r2SCAN meta-GGA predicts that a dilute Ga solute in Y8Si11 [Imm2] (remark: it replaces Si; with a chemical potential of -0.2 eV for the replaced atom) has a solution energy referenced to the solute's elemental chemical potential of -0.33 eV.
r2SCAN meta-GGA predicts that the (210) face of zirconium vanadium phosphide (ZrVP) [Pnma] (P-terminated, with Zr beneath) has an out-of-plane displacement of outer phosphorus atoms (positive away from the slab centre) of -0.01 angstrom.
r2SCAN meta-GGA predicts that a small hole polaron in cadmium beryllium sulfide (Cd₃BeS₄) [P4̄3m] (remark: no self-trapped carrier was found) has a stabilisation energy of the self-trapped state of 0.00 eV.
r²SCAN+rVV10 with HSE06 band edges gives Se on Te's site in W3Te2Se4 [P-6m2] (in the growth that favours it most) (remark: Its formation energy is below zero at every Fermi level, so either the crystal takes up this defect in bulk, or a competing phase that would limit it isn't listed) a formation energy at the VBM for charge state +1 of 0.01 eV and a formation energy at the VBM for charge state 0 of -0.24 eV.
r²SCAN with HSE06 band edges gives interstitial In in Y3InO6 [R-3] a charge-state transition level (3+/+) referenced to the VBM of 3.31 eV, a charge-state transition level (3+/+) under the CBM of 1.89 eV, a charge-state transition level (+/−) referenced to the VBM of 3.59 eV, a charge-state transition level (+/−) under the CBM of 1.61 eV, a charge-state transition level (−/2−) referenced to the VBM of 4.19 eV and a charge-state transition level (−/2−) under the CBM of 1.01 eV.
r²SCAN with HSE06 band edges gives interstitial nitrogen in Sm₂O₂CN₂ [P3̄m1] (growth conditions giving the lowest defect formation energy) (remark: further charges may be stable) a formation energy at the VBM for charge state +3 of 2.31 eV, a formation energy at the VBM for charge state +2 of 2.63 eV, a formation energy at the VBM for charge state +1 of 3.69 eV, a formation energy at the VBM for charge state 0 of 4.90 eV, a formation energy at the VBM for charge state -1 of 7.13 eV and a formation energy at the VBM for charge state -2 of 10.33 eV.
r²SCAN with HSE06 band edges predicts that a germanium substitutional on arsenic in zinc arsenide (ZnAs₂) [P4₃2₁2] (8b site (0.17, 0.69, 0.45), under growth conditions most favorable to the defect) (remark: further charges may be stable) has an energy of defect formation with the Fermi level at the gap centre of 0.76 eV.
r2SCAN meta-GGA gives a configurationally random alloy of Zr₃.₇₅Mn₁.₂₅Si₃ [P6₃/mcm] a formation energy from the elements of -0.66 eV/atom.
r²SCAN with HSE06 band edges gives the platinum interstitial in β-Si₃N₄ (remark: further charges may be stable) a no. of unpaired electrons for defect charge +2 of 0.00, a no. of unpaired electrons for defect charge +1 of 1, a no. of unpaired electrons for defect charge 0 of 0.00 and a no. of unpaired electrons for defect charge -2 of 0.00.
r²SCAN+rVV10 predicts that niobium sulfide (Nb₇S₁₂) [C2/m] has a computed energy band gap of 0.00 eV.
r2SCAN meta-GGA predicts that SrLiBO₃(101̄) surface [P2₁/c] (LiO-terminated, with O beneath) has an out-of-plane displacement of outer oxygen atoms (positive away from the slab centre) of -0.12 angstrom and an out-of-plane displacement of outer lithium atoms (positive away from the slab centre) of -0.21 angstrom.
HSE06 hybrid DFT gives a tin substitutional on gallium in wurtzite GaN [P6₃mc] a total magnetization for charge state q = +1 of 0 μ_B.